DFT results

Within r2SCAN+rVV10, the band of the O-H stretch of weakly hydrogen-bonded OH bonded to Si (the lower in wavenumber of 2 such; 2 modes per cell) at the reacting site before the step O-H* + HfCl4 → O-HfCl3* + HCl on α-cristobalite SiO$_{2}$(101) slab bearing 4.9 single silanols (≡Si-OH) per square nanometer of surface (1.6 nm² surface cell) is found to have a mean length of the bonds involved in the stretch of 0.968 angstrom, a longitudinal interatomic force constant (Cartesian IFC) of the bond of 47.1 eV/Å² and a H-bond length d(H···O) of 2.30 angstrom.